| formula | space group | case | method | result |
|---|---|---|---|---|
| HfAl4C4 | R-3m | temperature: 300 | DFT-r2SCAN | κ_ph ∥ c (300 K, BTE, r2SCAN) 8.56 W/m-K |
| cubic Sc3Al5O12 | Ia-3d | temperature: 300 | DFT-r2SCAN | lattice thermal conductivity along the most conductive direction at 300 K (BTE, r2SCAN) 5.22 W/m-K; four-phonon scattering fraction for heat-carrying modes at 300 K from the Boltzmann transport equation with r2SCAN 5.3 %; r2SCAN BTE mean free path Λ_50 at 50% thermal conductivity accumulation at 300 K 37.8 nm; lattice contribution to the thermal conductivity along a at 300 K (Boltzmann transport, r2SCAN functional) 5.22 W/m-K; κ_L along b at 300 K (r2SCAN, phonon BTE) 5.22 W/m-K; κ_ph ∥ c (300 K, BTE, r2SCAN) 5.22 W/m-K |